Calculated properties

crystal	system	method	remark	¹⁷O quadrupolar coupling constant C_Q [MHz]	EFG asymmetry parameter η
InGaZnO4 with an amorphous structure	O atom (bonded to 3 In and 1 Zn; 2.54 Å from the defect) at an O vacancy holding two H (charge 0; as one H on metal and a hydroxyl; the missing O was bonded to 3 In; nearest metals In at 2.0 Å, In at 2.1 Å, In at 2.3 Å, Zn at 3.0 Å and Zn at 3.2 Å)	DFT (r2SCAN)	such values missed their lab check; a learned potential made the glass; it may ionize in a larger cell; includes a lasting rearrangement of the glass	1.88	0.84